Simulation summary

- MnNi3 [No. 194]: DFT-PBEsol magnetic moment 1.1 μB per atom; vs lab value: MnNi3 (Cu3Au type (L1_2), Pm-3m): saturation moment per atom 1.02 μB
- (001)-oriented TiTaO4 surface [No. 13], film thickness 7.5 Å: r2SCAN+rVV10 magnetic moment 0.2 μB per atom
- (110)-oriented Mn3Ni2 surface [No. 123], film thickness 7.8 Å: AM05 magnetic moment 2.5 μB per atom
- CoPt2Pd [R-3m], (11-20) surface, 4.1 Å film: WC magnetic moment 0.9 μB per atom
- DyAl [Pm-3m]: DFT (LDA) magnetic moment 2.6 μB per atom
- VReMoO8 [P3m1]: r2SCAN+rVV10 magnetic moment 0.2 μB per atom
- Pu3Ga [Pm-3m], (311) surface, 4.0 Å film: DFT (LDA) (remark: not the ground state) magnetic moment 4.4 μB per atom
- (11-20)-oriented LaIrCoO6 surface [No. 149], film thickness 10.1 Å: DFT-HSE06 (remark: doubtful) magnetic moment 0.2 μB per atom
- FePd3Cu [Cmcm], (001) surface, 7.7 Å film: vdW-DF-C09 magnetic moment 0.8 μB per atom
- BaVO3 [No. 166]: SCAN+rVV10 magnetic moment 0.2 μB per atom
- (100)-oriented AmOCl surface [No. 129], film thickness 7.9 Å: HSEsol magnetic moment 2.0 μB per atom
- (001)-oriented Ca3Co4Ga2 surface [No. 12], film thickness 7.7 Å: DFT-HSE06 magnetic moment 0.7 μB per atom
- YMnGe, (001) slab, roughly 14 angstroms thick, using the ordered phase's crystallographic axes: DFT-r2SCAN magnetic moment 1.0 μB per atom
- Nb2Co7, (001) film, about 12 Å thick, with Cu for the outermost Co: WC magnetic moment 0.4 μB per atom
- Fe2Co4CGe2, (101) slab, approx. thickness: 12 Å, orientation: {111} (parent cubic basis): DFT-HSE06 magnetic moment 1.2 μB per atom
- RhCo [No. 123]: DFT-PBEsol magnetic moment 0.8 μB per atom